Computed values

When Hf₃In (P6₃/mmc) is calculated with DFT (PBEsol) (remark: without LO-TO splitting), the ω_max(Γ) is 162 cm^-1.
We ran hybrid DFT (HSE06) on HfNbInC (P3̄m1) (remark: without LO-TO splitting) and found that its ω_max(Γ) is 636 cm^-1.